Relaxed structures from a DFT study of the etch step (*Br)2(*O)2(*OH)3YBr → the surface without it + YBr3(g) (YBr3 leaving; once the site has reacted with 3 HBr) on bare bixbyite Y2O3(111)

They can include metastable forms and reference structures, such as a clean host or a free molecule. Learned potentials proposed many of the starting structures, and made any amorphous part.

A slab (Br3H3O72Y48), relaxed in r2SCAN+rVV10 with the first 40 atoms held:
126
Lattice="14.9658 0 0 -7.4829 12.9608 0 0 0 25" pbc="T T F"
O -0.028 6.558 6
O -1.793 9.699 6
O 1.81 9.658 6.001
O 3.585 6.307 6.317
O -3.818 6.697 6.316
O 0.222 12.912 6.317
O 9.199 3.11 6.449
O 7.665 6.412 6.45
O 10.955 0.029 6.457
O 5.573 3.434 6.451
O 2.027 3.454 6.459
O 9.457 9.473 6.458
Y -0.003 8.639 6.75
Y 7.278 2.026 6.811
Y 9.565 5.29 6.811
Y 5.596 5.64 6.811
Y -1.866 5.791 6.893
Y 3.394 8.45 6.894
Y -1.538 11.675 6.894
Y 11.103 2.109 7.04
Y 3.754 2.286 7.041
Y 1.62 5.534 7.039
Y 7.582 8.562 7.041
Y -3.504 8.785 7.039
Y 1.873 11.597 7.039
Y 0.318 2.337 7.259
Y -5.621 11.512 7.259
Y 5.294 12.068 7.259
O 1.976 0.774 7.368
O 13.301 1.325 7.368
O 7.161 10.857 7.368
O 5.379 0.816 7.641
O 11.563 4.25 7.64
O 5.496 7.889 7.642
O -0.355 4.382 7.806
O 3.86 10.463 7.806
O -3.515 11.071 7.805
O -1.696 7.598 8.076
O 1.743 7.694 8.076
O -0.058 10.624 8.076
O 7.569 2.27 8.985
O 5.692 5.289 8.958
O 9.211 5.386 8.978
O 11.005 1.898 9.202
O 3.597 2.472 9.197
O 7.826 8.57 9.211
O 1.967 5.144 9.344
O 0.273 2.109 9.443
O -4.059 8.643 9.354
O -5.802 11.642 9.434
O 2.054 12.142 9.363
O 5.528 12.179 9.466
Y 2.145 0.864 9.821
Y 5.613 1.32 9.836
Y 13.112 1.422 9.762
Y 10.99 4.151 9.817
Y 5.849 7.44 9.797
Y 7.188 10.66 9.819
Y -0.002 4.344 10.01
Y 7.472 4.293 10.022
Y -3.733 10.79 10.013
Y 3.723 10.811 10.041
Y 3.933 4.484 10.15
Y 1.821 7.272 10.208
Y 9.38 7.281 10.22
Y -2.15 7.76 10.199
Y 0.305 10.94 10.227
Y 9.113 1.163 10.288
O -0.301 6.533 10.608
O 2.023 9.469 10.62
O 5.464 9.462 10.649
O -1.704 9.93 10.573
O 12.952 3.424 10.734
O -3.444 12.94 10.677
O 11.34 6.126 10.825
O 3.947 6.732 10.782
O 7.186 0.06 10.858
O 5.678 3.277 10.949
O 7.409 6.352 11.047
O 9.297 3.365 11.06
H 5.336 12.766 11.734
O 13.05 0.707 12.024
O 1.658 0.987 11.951
O 7.521 11.009 11.969
O 0.324 4.271 12.228
O -3.972 10.524 12.224
O 3.35 4.36 12.307
O 3.768 11.221 12.278
O 9.564 0.76 12.435
O 9.593 7.809 12.385
O 0.276 10.701 12.529
O 1.644 7.331 12.685
O -2.003 7.844 12.668
Y -0.327 6.337 12.791
Y -1.837 10.079 12.77
Y 2.206 9.572 12.87
Y 5.629 9.886 12.91
Y -1.568 3.153 12.966
Y 11.19 6.336 12.997
Y 3.814 6.489 12.955
Y -3.936 12.796 12.986
O 7.167 2.235 13.11
Y 1.871 2.839 13.084
Y 5.33 3.346 13.128
Y 9.039 9.906 13.126
Y 7.469 0.027 13.17
Y 7.66 6.584 13.215
Y 9.19 2.997 13.266
Y -7.383 12.946 13.329
O 4.07 8.539 13.429
O 5.735 5.506 13.523
O -2.031 5.153 13.577
O 9.356 5.192 13.574
O -1.955 12.112 13.57
Y 11.184 0.023 13.734
O 3.773 1.928 13.682
O 7.285 8.669 13.687
O 11.376 2.425 13.79
O 0.024 2.067 13.935
O -5.67 11.882 14.047
O 5.78 11.743 14.192
H 11.519 2.451 14.759
H 5.744 11.905 15.152
Br 2.175 10.998 15.291
Br 8.812 1.358 15.614
Br 12.46 0.85 16.251

A slab (H3O72Y47), relaxed in r2SCAN+rVV10 with the first 40 atoms held:
122
Lattice="14.9658 0 0 -7.4829 12.9608 0 0 0 25" pbc="T T F"
O -0.028 6.558 6
O -1.793 9.699 6
O 1.81 9.658 6.001
O 3.585 6.307 6.317
O -3.818 6.697 6.316
O 0.222 12.912 6.317
O 9.199 3.11 6.449
O 7.665 6.412 6.45
O 10.955 0.029 6.457
O 5.573 3.434 6.451
O 2.027 3.454 6.459
O 9.457 9.473 6.458
Y -0.003 8.639 6.75
Y 7.278 2.026 6.811
Y 9.565 5.29 6.811
Y 5.596 5.64 6.811
Y -1.866 5.791 6.893
Y 3.394 8.45 6.894
Y -1.538 11.675 6.894
Y 11.103 2.109 7.04
Y 3.754 2.286 7.041
Y 1.62 5.534 7.039
Y 7.582 8.562 7.041
Y -3.504 8.785 7.039
Y 1.873 11.597 7.039
Y 0.318 2.337 7.259
Y -5.621 11.512 7.259
Y 5.294 12.068 7.259
O 1.976 0.774 7.368
O 13.301 1.325 7.368
O 7.161 10.857 7.368
O 5.379 0.816 7.641
O 11.563 4.25 7.64
O 5.496 7.889 7.642
O -0.355 4.382 7.806
O 3.86 10.463 7.806
O -3.515 11.071 7.805
O -1.696 7.598 8.076
O 1.743 7.694 8.076
O -0.058 10.624 8.076
O 7.547 2.285 8.975
O 5.662 5.275 8.969
O 9.215 5.409 8.968
O 11.006 1.91 9.208
O 3.618 2.484 9.213
O 7.829 8.577 9.209
O 0.276 2.104 9.441
O 1.992 5.127 9.365
O -4.044 8.655 9.357
O -5.798 11.649 9.441
O 2.035 12.14 9.363
O 5.52 12.171 9.443
Y 2.138 0.873 9.832
Y 5.588 1.34 9.811
Y 13.117 1.408 9.787
Y 11.006 4.165 9.812
Y 5.849 7.456 9.801
Y 7.176 10.67 9.833
Y -0.005 4.323 10.017
Y 7.469 4.323 9.985
Y -3.735 10.798 10.018
Y 3.738 10.825 10.059
Y 3.941 4.48 10.216
Y 1.823 7.244 10.209
Y 9.384 7.297 10.217
Y -2.141 7.765 10.201
Y 0.311 10.934 10.203
Y 9.12 1.183 10.258
O -0.302 6.519 10.604
O 1.972 9.449 10.601
O -1.683 9.943 10.598
O 12.955 3.455 10.712
O 5.475 9.454 10.655
O -3.446 12.95 10.68
O 7.131 0.058 10.821
O 11.345 6.145 10.821
O 3.959 6.742 10.818
O 9.257 3.424 11.033
O 7.406 6.355 11.038
O 5.746 3.246 11.051
O 13.208 0.844 12
O 1.671 1.033 11.963
O 7.516 11.009 11.979
H 12.527 0.184 12.218
O 0.322 4.243 12.239
O -3.97 10.523 12.226
O 3.711 11.029 12.23
O 9.356 0.922 12.384
O 3.367 4.381 12.38
O 9.59 7.825 12.379
O 1.651 7.313 12.668
O -1.983 7.855 12.683
O 0.32 10.749 12.658
Y -0.326 6.31 12.781
Y 2.221 9.582 12.79
Y -1.851 10.089 12.779
Y 5.572 9.958 12.945
Y 7.421 0.082 13.002
Y -1.605 3.11 12.993
Y 11.196 6.35 12.992
Y 3.833 6.525 12.992
Y -3.948 12.808 12.991
Y 1.864 2.85 13.135
Y 9.013 9.915 13.13
Y 9.217 3.026 13.186
Y 5.36 3.354 13.219
Y 7.666 6.608 13.206
Y -7.401 12.955 13.312
H 11.186 1.531 13.482
O 7.212 2.245 13.631
O -2.042 5.153 13.58
O 9.372 5.227 13.594
O 5.744 5.524 13.572
O 4.021 8.574 13.608
O -1.973 12.118 13.584
O 3.783 1.939 13.725
O 7.261 8.671 13.68
O 11.319 2.454 13.752
O 0.019 2.068 14.032
O -5.656 11.891 14.039
O 5.964 11.729 14.31
H 5.305 12.054 14.925

A slab (H3O72Y47), relaxed in r2SCAN+rVV10 with the first 40 atoms held:
122
Lattice="14.9658 0 0 -7.4829 12.9608 0 0 0 25" pbc="T T F"
O -0.028 6.558 6
O -1.793 9.699 6
O 1.81 9.658 6.001
O 3.585 6.307 6.317
O -3.818 6.697 6.316
O 0.222 12.912 6.317
O 9.199 3.11 6.449
O 7.665 6.412 6.45
O 10.955 0.029 6.457
O 5.573 3.434 6.451
O 2.027 3.454 6.459
O 9.457 9.473 6.458
Y -0.003 8.639 6.75
Y 7.278 2.026 6.811
Y 9.565 5.29 6.811
Y 5.596 5.64 6.811
Y -1.866 5.791 6.893
Y 3.394 8.45 6.894
Y -1.538 11.675 6.894
Y 11.103 2.109 7.04
Y 3.754 2.286 7.041
Y 1.62 5.534 7.039
Y 7.582 8.562 7.041
Y -3.504 8.785 7.039
Y 1.873 11.597 7.039
Y 0.318 2.337 7.259
Y -5.621 11.512 7.259
Y 5.294 12.068 7.259
O 1.976 0.774 7.368
O 13.301 1.325 7.368
O 7.161 10.857 7.368
O 5.379 0.816 7.641
O 11.563 4.25 7.64
O 5.496 7.889 7.642
O -0.355 4.382 7.806
O 3.86 10.463 7.806
O -3.515 11.071 7.805
O -1.696 7.598 8.076
O 1.743 7.694 8.076
O -0.058 10.624 8.076
O 7.546 2.287 8.975
O 5.667 5.273 8.97
O 9.215 5.41 8.968
O 11.01 1.91 9.207
O 3.618 2.484 9.213
O 7.83 8.575 9.208
O 0.269 2.103 9.445
O 1.992 5.125 9.366
O -4.044 8.656 9.358
O -5.799 11.65 9.44
O 2.036 12.138 9.36
O 5.522 12.173 9.446
Y 2.136 0.874 9.83
Y 5.588 1.338 9.811
Y 13.111 1.406 9.799
Y 11.006 4.169 9.806
Y 5.851 7.454 9.802
Y 7.175 10.669 9.831
Y -0.006 4.326 10.016
Y 7.473 4.322 9.993
Y -3.736 10.8 10.017
Y 3.738 10.825 10.063
Y 9.121 1.183 10.247
Y 3.944 4.479 10.217
Y 1.826 7.243 10.209
Y 9.385 7.298 10.217
Y -2.138 7.768 10.201
Y 0.312 10.932 10.202
O -0.3 6.52 10.602
O 1.97 9.446 10.601
O -1.685 9.948 10.596
O 12.95 3.463 10.717
O 5.475 9.452 10.652
O -3.45 12.951 10.68
O 7.133 0.056 10.818
O 11.349 6.145 10.817
O 3.962 6.739 10.817
O 9.271 3.421 11.032
O 7.409 6.355 11.04
O 5.749 3.242 11.053
O 13.145 0.895 12.037
O 1.66 1.034 11.96
O 7.513 11.012 11.975
O 0.312 4.244 12.242
O -3.973 10.526 12.227
O 3.703 11.016 12.232
H 12.419 0.304 12.305
O 9.363 0.929 12.368
O 3.367 4.377 12.379
O 9.596 7.823 12.38
O 1.656 7.309 12.668
O -1.983 7.859 12.671
O 0.318 10.747 12.658
Y -0.323 6.32 12.784
Y 2.22 9.576 12.794
Y -1.853 10.093 12.777
Y 5.569 9.957 12.944
Y 7.427 0.078 12.998
Y -1.594 3.118 12.985
Y 11.196 6.345 12.986
Y 3.838 6.521 12.992
Y -3.956 12.808 12.99
Y 1.864 2.849 13.134
Y 9.009 9.915 13.127
Y 9.246 2.979 13.183
Y 5.369 3.347 13.222
Y 7.672 6.599 13.209
Y -7.42 12.954 13.31
O 7.222 2.239 13.637
O -2.02 5.18 13.623
O 9.376 5.221 13.597
O 5.747 5.517 13.572
O 4.021 8.568 13.608
O -1.973 12.126 13.574
O 3.781 1.937 13.723
O 7.262 8.669 13.675
O 0.016 2.071 14.029
O 11.337 2.824 14.028
O -5.672 11.895 14.036
O 5.935 11.74 14.3
H 11.425 3.578 14.627
H 5.195 12.13 14.769

A slab (H3O72Y47), relaxed in r2SCAN+rVV10 with the first 40 atoms held:
122
Lattice="14.9658 0 0 -7.4829 12.9608 0 0 0 25" pbc="T T F"
O -0.028 6.558 6
O -1.793 9.699 6
O 1.81 9.658 6.001
O 3.585 6.307 6.317
O -3.818 6.697 6.316
O 0.222 12.912 6.317
O 9.199 3.11 6.449
O 7.665 6.412 6.45
O 10.955 0.029 6.457
O 5.573 3.434 6.451
O 2.027 3.454 6.459
O 9.457 9.473 6.458
Y -0.003 8.639 6.75
Y 7.278 2.026 6.811
Y 9.565 5.29 6.811
Y 5.596 5.64 6.811
Y -1.866 5.791 6.893
Y 3.394 8.45 6.894
Y -1.538 11.675 6.894
Y 11.103 2.109 7.04
Y 3.754 2.286 7.041
Y 1.62 5.534 7.039
Y 7.582 8.562 7.041
Y -3.504 8.785 7.039
Y 1.873 11.597 7.039
Y 0.318 2.337 7.259
Y -5.621 11.512 7.259
Y 5.294 12.068 7.259
O 1.976 0.774 7.368
O 13.301 1.325 7.368
O 7.161 10.857 7.368
O 5.379 0.816 7.641
O 11.563 4.25 7.64
O 5.496 7.889 7.642
O -0.355 4.382 7.806
O 3.86 10.463 7.806
O -3.515 11.071 7.805
O -1.696 7.598 8.076
O 1.743 7.694 8.076
O -0.058 10.624 8.076
O 7.546 2.287 8.975
O 5.667 5.273 8.97
O 9.215 5.41 8.968
O 11.01 1.91 9.207
O 3.618 2.484 9.213
O 7.83 8.576 9.209
O 0.269 2.103 9.445
O 1.992 5.124 9.366
O -4.044 8.656 9.358
O -5.799 11.65 9.44
O 2.036 12.139 9.36
O 5.522 12.173 9.446
Y 2.136 0.874 9.83
Y 5.588 1.338 9.811
Y 13.11 1.406 9.799
Y 11.006 4.169 9.806
Y 5.851 7.454 9.802
Y 7.175 10.669 9.831
Y -0.006 4.326 10.016
Y 7.473 4.322 9.993
Y -3.736 10.8 10.017
Y 3.738 10.825 10.063
Y 9.121 1.183 10.246
Y 3.944 4.479 10.217
Y 1.826 7.243 10.209
Y 9.385 7.298 10.217
Y -2.138 7.768 10.201
Y 0.312 10.932 10.202
O -0.3 6.52 10.602
O 1.97 9.446 10.6
O -1.685 9.948 10.596
O 12.95 3.463 10.718
O 5.475 9.452 10.651
O -3.45 12.952 10.681
O 7.133 0.056 10.818
O 11.349 6.145 10.817
O 3.962 6.739 10.818
O 9.271 3.421 11.032
O 7.409 6.354 11.04
O 5.749 3.242 11.053
O 13.146 0.895 12.037
O 1.661 1.035 11.96
O 7.512 11.012 11.975
O 0.312 4.244 12.242
O -3.973 10.526 12.226
O 3.703 11.015 12.231
H 12.421 0.306 12.309
O 9.363 0.93 12.368
O 3.367 4.378 12.379
O 9.596 7.824 12.381
O 1.657 7.309 12.668
O -1.983 7.859 12.67
O 0.318 10.747 12.658
Y -0.323 6.321 12.784
Y 2.22 9.576 12.794
Y -1.853 10.093 12.777
Y 5.569 9.957 12.944
Y 7.427 0.078 12.998
Y -1.594 3.118 12.986
Y 11.196 6.345 12.986
Y 3.838 6.522 12.993
Y -3.956 12.808 12.99
Y 1.865 2.85 13.135
Y 9.009 9.915 13.127
Y 9.247 2.979 13.183
Y 5.369 3.347 13.222
Y 7.672 6.599 13.209
Y -7.419 12.955 13.309
O 7.222 2.239 13.636
O -2.02 5.18 13.623
O 9.376 5.221 13.598
O 5.747 5.518 13.573
O 4.021 8.569 13.61
O -1.973 12.126 13.574
O 3.782 1.938 13.723
O 7.262 8.669 13.675
O 0.017 2.071 14.031
O 11.338 2.823 14.028
O -5.671 11.895 14.035
O 5.942 11.736 14.3
H 11.428 3.573 14.631
H 5.225 12.108 14.817

A slab (H3O72Y47), relaxed in r2SCAN+rVV10 with the first 40 atoms held:
122
Lattice="14.9658 0 0 -7.4829 12.9608 0 0 0 25" pbc="T T F"
O -0.028 6.558 6
O -1.793 9.699 6
O 1.81 9.658 6.001
O 3.585 6.307 6.317
O -3.818 6.697 6.316
O 0.222 12.912 6.317
O 9.199 3.11 6.449
O 7.666 6.412 6.45
O 10.955 0.029 6.457
O 5.573 3.434 6.451
O 2.027 3.454 6.459
O 9.456 9.473 6.458
Y 7.278 2.026 6.811
Y 9.565 5.29 6.811
Y 5.596 5.64 6.811
Y -0.003 8.638 6.75
Y -1.866 5.791 6.893
Y 3.394 8.45 6.894
Y -1.538 11.675 6.894
Y 11.103 2.109 7.04
Y 3.754 2.286 7.041
Y 1.62 5.534 7.039
Y 7.582 8.562 7.041
Y -3.504 8.785 7.039
Y 1.874 11.597 7.039
Y 0.318 2.337 7.259
Y -5.621 11.512 7.259
Y 5.294 12.068 7.259
O 1.976 0.774 7.368
O 13.301 1.325 7.368
O 7.161 10.858 7.368
O 5.379 0.816 7.641
O 11.563 4.25 7.64
O 5.496 7.889 7.642
O -0.355 4.382 7.806
O 3.86 10.464 7.806
O -3.515 11.072 7.805
O -1.696 7.598 8.076
O 1.743 7.694 8.076
O -0.058 10.624 8.076
O 7.548 2.285 8.975
O 5.662 5.275 8.969
O 9.216 5.409 8.968
O 11.006 1.91 9.209
O 3.618 2.485 9.213
O 7.829 8.577 9.208
O 0.276 2.103 9.441
O 1.992 5.127 9.365
O -4.044 8.655 9.357
O -5.798 11.649 9.441
O 2.035 12.14 9.363
O 5.52 12.171 9.443
Y 2.139 0.873 9.831
Y 5.588 1.34 9.811
Y 13.116 1.407 9.788
Y 11.006 4.165 9.812
Y 5.849 7.455 9.801
Y 7.176 10.671 9.832
Y -0.005 4.322 10.018
Y 7.47 4.323 9.985
Y -3.735 10.799 10.018
Y 3.738 10.825 10.059
Y 3.941 4.481 10.216
Y 1.823 7.244 10.209
Y 9.384 7.298 10.217
Y -2.14 7.765 10.2
Y 0.311 10.934 10.203
Y 9.12 1.183 10.257
O -0.302 6.519 10.604
O 1.972 9.449 10.601
O -1.683 9.943 10.598
O 12.955 3.455 10.713
O 5.475 9.453 10.654
O -3.446 12.95 10.679
O 7.131 0.058 10.821
O 11.345 6.145 10.821
O 3.959 6.743 10.818
O 9.258 3.425 11.033
O 7.406 6.355 11.038
O 5.747 3.246 11.051
O 13.207 0.844 12.003
O 1.672 1.034 11.963
O 7.514 11.011 11.979
H 12.522 0.19 12.223
O 0.322 4.243 12.239
O -3.97 10.524 12.226
O 3.712 11.028 12.23
O 9.355 0.922 12.383
O 3.368 4.381 12.38
O 9.591 7.826 12.379
O 1.652 7.313 12.669
O -1.983 7.855 12.683
O 0.32 10.749 12.658
Y -0.325 6.311 12.781
Y 2.222 9.584 12.791
Y -1.851 10.089 12.78
Y 5.572 9.958 12.945
Y 7.421 0.083 13.003
Y -1.605 3.11 12.995
Y 11.196 6.351 12.992
Y 3.833 6.526 12.992
Y -3.948 12.808 12.991
Y 1.865 2.851 13.135
Y 9.011 9.915 13.131
Y 9.218 3.025 13.186
Y 5.361 3.354 13.219
Y 7.665 6.606 13.205
Y -7.4 12.955 13.312
H 11.194 1.53 13.503
O 7.212 2.245 13.631
O -2.042 5.154 13.579
O 9.373 5.227 13.593
O 5.744 5.524 13.573
O 4.021 8.575 13.61
O -1.972 12.118 13.584
O 3.784 1.939 13.725
O 7.26 8.67 13.678
O 11.32 2.458 13.758
O 0.02 2.068 14.034
O -5.654 11.893 14.039
O 5.979 11.721 14.315
H 5.39 11.995 15.02
